Simulation summary

transition-state theory on ωB97M-V//r2SCAN+rVV10 run on hydroxylated (101) surface of α-cristobalite SiO2, 4.9 OH nm⁻², all single silanols, reaction O-Hf(OMe)3* + H2O + H2O → O-Hf(OH)(OMe)2* + MeOH + H2O (co-reactant's ligand exchange; following O-H* + Hf(OMe)4 → O-Hf(OMe)3* + MeOH; the grafted Hf is bonded to one O and one OH of the surface), 1.63 nm² surface cell (remark: r2SCAN+rVV10 missed its lab check on barriers; a lower path may exist; the products lie above the transition state) finished: log10(k/s⁻¹) from the adsorbed state at 100 °C = 6.3, log10(k/s⁻¹) from the adsorbed state at 200 °C = 7.7, log10(k/s⁻¹) from the adsorbed state at 300 °C = 8.6, log10(k/s⁻¹) from the adsorbed state at 400 °C = 9.3
transition-state theory on HSE06-D3(BJ)//r2SCAN+rVV10 run on bare Ge(001)-2×1 surface, reaction As (second layer) + Ge (top layer) → As (top layer) + Ge (second layer) (direct exchange between the top two layers; the two bonded atoms swap places directly, with no adatom or vacancy to help), 2.56 nm² surface cell (remark: not checked against measurements; its electronic state is in doubt) finished: log10 of the rate constant in s⁻¹ at 300 °C = 0.8, log10 of the rate constant in s⁻¹ at 400 °C = 2.7, log10 of the rate constant in s⁻¹ at 500 °C = 4.0
transition-state theory on r2SCAN+rVV10 run on Ge(001)-(2×1):H surface, apart from the reacting sites, reaction Cl* + H* → HCl(g) (recombinative desorption) at the two atoms of one dimer (Ge-Cl and Sn-H), 2.56 nm² surface cell (remark: this method missed its lab check on barriers; the products lie above the transition state) finished: log10 of the rate constant in s⁻¹ at 300 °C = 0.0, log10 of the rate constant in s⁻¹ at 400 °C = 2.0, log10 of the rate constant in s⁻¹ at 500 °C = 3.4
transition-state theory on r2SCAN+rVV10 run on β-Si3N4(0001) surface with 6.0 NH2/nm² and 6.0 NH/nm², reaction N-H* + N-SiH3* → (N)2SiH2* + H2 (later ligand exchange; following N-H* + SiH3(NiPr2) → N-SiH3* + HNiPr2; the grafted Si is bonded to one NH of the surface), 1.50 nm² surface cell (remark: this method missed its lab check on barriers) finished: log10 of the rate constant in s⁻¹ at 100 °C = -16.5, log10 of the rate constant in s⁻¹ at 200 °C = -10.6, log10 of the rate constant in s⁻¹ at 300 °C = -6.8, log10 of the rate constant in s⁻¹ at 400 °C = -4.1
transition-state theory on rev-vdW-DF2//r2SCAN+rVV10 run on adsorbate-free W(110), reaction aniline → NHPh* + H* (dissociative adsorption), 1.13 nm² surface cell (remark: r2SCAN+rVV10 missed its lab check on barriers) finished: log10(k/s⁻¹) from the adsorbed state at 100 °C = 3.5, log10(k/s⁻¹) from the adsorbed state at 200 °C = 5.6, log10(k/s⁻¹) from the adsorbed state at 300 °C = 7.0, log10(k/s⁻¹) from the adsorbed state at 400 °C = 7.9
transition-state theory on r2SCAN+rVV10 run on 4H-SiC(000-1) with all other sites capped by H, reaction C2H5* → H* + C2H4(g) (β-hydride elimination; the group's β H atom goes to the C atom that bore the alkyl) at two neighbouring top atoms (C-C2H5 and C-H), 0.98 nm² surface cell (remark: not checked against measurements; a lower path may exist) finished: log10 of the rate constant in s⁻¹ at 1100 °C = 0.7, log10 of the rate constant in s⁻¹ at 1350 °C = 2.9, log10 of the rate constant in s⁻¹ at 1600 °C = 4.6
transition-state theory on r2SCAN+rVV10 run on bare anatase TiO2(101), reaction HfCl3* → HfCl2* + Cl* (further dissociation; following HfCl4 → HfCl3* + Cl*; the grafted Hf is bonded to three O of the surface), 1.16 nm² cell (remark: not checked against measurements) finished: log10 of the rate constant in s⁻¹ at 100 °C = 10.9, log10 of the rate constant in s⁻¹ at 200 °C = 11.2, log10 of the rate constant in s⁻¹ at 300 °C = 11.4, log10 of the rate constant in s⁻¹ at 400 °C = 11.5
transition-state theory on RPBE//r2SCAN+rVV10 run on bare β-Ga2O3(010), ligand transfer O* + MoF6 → O-MoF5* + F*, which hands F to a top Ga atom (originally bonded to 3 O), 1.37 nm² cell (remark: not checked against measurements; a surface atom is also pulled from its site; the surface is metastable, as it has a lower form) finished: log10(k/s⁻¹) from the adsorbed state at 150 °C = 3.2, log10(k/s⁻¹) from the adsorbed state at 250 °C = 5.0, log10(k/s⁻¹) from the adsorbed state at 350 °C = 6.2
transition-state theory on HSE06-D3(BJ)//r2SCAN+rVV10 run on Si(001)-(2×1):H surface, apart from the reacting sites, reaction CH3* + H* → CH4(g) (recombinative desorption) at neighbouring atoms of two dimers in one row (Ge-CH3 and Ge-H), 2.36 nm² surface cell (remark: r2SCAN+rVV10 missed its lab check on barriers; a state with two lone dangling bonds may have a lower, spin-polarized form) finished: log10 k (s⁻¹) for barrier crossing from the initial state of the path, 400 °C = -5.7, log10 k (s⁻¹) for barrier crossing from the initial state of the path, 600 °C = -1.4, log10 k (s⁻¹) for barrier crossing from the initial state of the path, 800 °C = 1.4, log10 k (s⁻¹) for barrier crossing from the initial state of the path, 1000 °C = 3.3
transition-state theory on r2SCAN+rVV10 run on (001)-oriented tetragonal SrTiO3 with a clean TiO2-terminated surface, etch step *Ti + *OH + HBr(g) → *Ti-Br + H2O(g) (HBr turning OH into H2O, with its Br going to Ti; once the site has reacted with 1 HBr), 1.21 nm² surface cell (remark: not checked against measurements; a barrierless path may exist; the products lie above the transition state; the reference surface relaxed to a lower form) finished: log10(k/s⁻¹) from the adsorbed state at 25 °C = 7.8, log10(k/s⁻¹) from the adsorbed state at 250 °C = 10.0, log10(k/s⁻¹) from the adsorbed state at 600 °C = 11.2
transition-state theory on ωB97M-V//r2SCAN+rVV10 with a CCSD(T) cluster correction run on otherwise H-covered Si(001)-2×1, reaction SiH2CH3* + H* → SiH2* + CH4(g) (elimination from an adsorbed fragment; the group's CH3 leaves with the other site's H) at neighbouring atoms of two dimers in one row (Si-SiH2CH3 and Si-H), 2.36 nm² cell (remark: not checked against measurements) finished: log10 of the rate constant in s⁻¹ at 400 °C = -10.5, log10 of the rate constant in s⁻¹ at 600 °C = -5.2, log10 of the rate constant in s⁻¹ at 800 °C = -1.9, log10 of the rate constant in s⁻¹ at 1000 °C = 0.4
transition-state theory on HSE06-D3(BJ)//r2SCAN+rVV10 with a ωB97M-V cluster correction run on otherwise H-covered Si(001)-2×1, reaction SiH2Cl2(g) → SiH2Cl* + Cl* (dissociative adsorption; SiH2Cl goes to the Si atom and Cl to the Ga atom) at the two atoms of one dimer (bare Si and bare Ga), 2.36 nm² cell (remark: r2SCAN+rVV10 missed its lab check on barriers) finished: log10(k/s⁻¹) from the adsorbed state at 800 °C = 9.5, log10(k/s⁻¹) from the adsorbed state at 1000 °C = 9.9